DFT results

Within r2SCAN+rVV10, a vacuum-separated HfO2 (011) slab containing 4 cation layers and constructed from the monoclinic structure (space group P21/c) (bare surfaces) (remark: not checked against measurements; the k-mesh can miss a band edge) is found to have an ionisation energy (mean of both faces) of 6.46 eV, an E_vac − E_CBM averaged over both faces of 1.86 eV and a computed bandgap energy (counting any surface states) of 4.60 eV.
Within HSE06 on r2SCAN+rVV10 geometries, a free-standing (001) slab of tetragonal (P42/nmc) Hf0.5Zr0.5O2 with 6 cation layers (indexed using lattice parameters 3.6, 3.6 and 5.2 Å, alternating planes of hafnium and zirconium, uptake of 2 HF per 26 Å² cell on each face) (remark: not checked against measurements; it may have no barrier to the lower form; sensitive to the arrangement of H; only metastable; the k-mesh can miss a band edge) is found to have an ionisation energy (mean of both faces) of 8.43 eV, an E_vac − E_CBM averaged over both faces of 2.71 eV and a computed bandgap energy (counting any surface states) of 5.71 eV.
Within HSE06 on r2SCAN+rVV10 geometries, a free-standing (100) slab of tetragonal (P42/nmc) ZrO2 with 8 cation layers (indexed with a = 3.6 Å, b = 3.6 Å, c = 5.2 Å, O adatoms in a peroxo configuration, 1 per 37 Å² cell on each face) (remark: this method missed its lab check; it may have no barrier to the lower form; only metastable; the k-mesh can miss a band edge) is found to have an ionization energy from the bulk VBM averaged over both surfaces of 7.65 eV.
an unsupported ultrathin film of rutile-phase TiO2 (P42/mnm) consisting of 3 cation planes parallel to (101) (bare surfaces) was studied in r2SCAN+rVV10 (remark: the same calculation in HSE06 missed its lab check; the k-mesh can miss a band edge), where its ionization energy from the bulk VBM averaged over both surfaces equals 6.88 eV.
a free-standing (101) film of 6 cation layers cut from tetragonal (P42/nmc) ZrO2 (indexed on a 3.6 × 3.6 × 5.2 Å cell, bare, doped with 1 Ge for Zr per 45 Å² cell, dopants in the outermost cation layer) was studied in one-shot HSE06 on r2SCAN+rVV10 orbitals and geometries (remark: not checked against measurements; the k-mesh can miss a band edge), where its ionization potential (IP) at the face nearest the dopants equals 7.79 eV, its ionisation energy of the far face equals 7.79 eV, its electron affinity Eea of the film face nearer the dopant atoms equals 2.41 eV, its EA (far face) equals 2.40 eV and its computed bandgap energy (counting any surface states) equals 5.39 eV.
Within one-shot HSE06 on r2SCAN+rVV10 orbitals and geometries, a free-standing (110) film of 16 cation layers cut from rock salt (Fm-3m) MgO (bare) (remark: not checked against measurements; the k-mesh can miss a band edge) is found to have an ionisation energy (mean of both faces) of 5.70 eV, an E_vac − E_CBM averaged over both faces of 2.10 eV and a computed bandgap energy (counting any surface states) of 3.60 eV.
Within r2SCAN+rVV10, a free-standing θ-Al2O3(001) slab (C2/m) with 6 cation layers (clean surfaces, biaxial strain ε = +2%, indices of the 11.8 × 2.9 × 5.6 Å bulk cell) (remark: not checked against measurements; the k-mesh can miss a band edge) is found to have an ionisation energy (mean of both faces) of 8.32 eV, an E_vac − E_CBM averaged over both faces of 4.48 eV and a computed bandgap energy (counting any surface states) of 3.84 eV.
a free-standing (001) slab of polar orthorhombic (Pca21) ZrO2 with 6 cation layers (polarization axis c, 1×2 in-plane supercell with 2 H⁺ bound to the negatively poled face and 2 OH⁻ to the positively poled face, 1 Ti replacing Zr per 53 Å² in the latter's outermost cation layer) was studied in one-shot HSE06 on r2SCAN+rVV10 orbitals and geometries (remark: not checked against measurements; sensitive to the arrangement of H; the k-mesh can miss a band edge), where its ionisation potential at the positive polar surface equals 7.49 eV, its E_vac − E_VBM at the negative polar surface equals 6.66 eV, its P+ surface electron affinity equals 2.30 eV, its electron affinity E_vac − EC on the side with negative bound polarization charge equals 1.47 eV and its computed bandgap energy (counting any surface states) equals 5.19 eV.